Calculations on Zn_Na in NaBGeO4 (I-4) (site fraction 1/8) with DFT-r2SCAN yield a ΔE_sub of 4.02 eV.